At the LDA level, Sr₅Zr₄O₁₃ (#36) (remark: not checked against measurements) shows a low-frequency dielectric constant (at 0 K) of 28.